Relaxed structures from a DFT study of the gas-phase ligand exchange Ti(N(CH3)2)2Cl2 + Al(CH3)3 → Ti(N(CH3)2)(CH3)Cl2 + Al(N(CH3)2)(CH3)2

They can include metastable forms and fragments. Learned potentials proposed many of the starting structures.

The products' complex (1 Al, 7 C, 2 Cl, 21 H, 2 N and 1 Ti atoms, singlet), relaxed in ωB97X-D3(BJ):
34
pbc="F F F"
Ti 1.362 1.112 -0.362
C 0.864 -1.458 -1.868
H 0.171 -2.274 -2.135
H 1.459 -1.186 -2.754
H 1.555 -1.847 -1.107
N 0.121 -0.289 -1.364
C -0.676 0.274 -2.467
H -1.337 -0.502 -2.892
H -0.023 0.654 -3.27
H -1.313 1.091 -2.107
C 1.513 -1.065 1.718
H 1.912 -1.63 0.864
H 0.987 -1.781 2.373
H 2.365 -0.634 2.266
N 0.596 -0.002 1.269
C 0.203 0.807 2.434
H -0.534 1.567 2.147
H 1.079 1.308 2.878
H -0.262 0.165 3.203
Cl 3.101 1.653 0.955
Cl 2.554 1.265 -2.261
Al -0.897 -0.702 0.239
C -2.436 0.512 0.384
H -2.905 0.431 1.381
H -3.218 0.241 -0.347
H -2.208 1.579 0.225
C -1.179 -2.625 0.503
H -0.271 -3.242 0.401
H -1.917 -3.016 -0.22
H -1.595 -2.826 1.506
C 0.353 2.867 -0.392
H -0.41 2.852 -1.184
H 1.097 3.649 -0.607
H -0.11 3.053 0.589
